In4Al2Sb3As3 (space group P-4m2) by r2SCANh -> calculated band gap 0.68 eV
MnPdSrGe₂ (space group #119) by PBEsol -> DOS within ~0.2 eV of E_F 0.508 states/eV per atom, degree of spin polarisation around E_F 18.79 %, largest on-site spin moment 3.144 Bohr magnetons, magnetocrystalline anisotropy energy (MAE, easy axis positive) 0.022 meV per atom, magnetocrystalline anisotropy energy density (positive for an easy axis) 0.184 MJ/m³, orbital part of the moment on the most strongly magnetic element 0.006 Bohr magnetons